DFT results

FeCo5Ga4 (P4/mmm) by DFT-r2SCAN → K0 186 GPa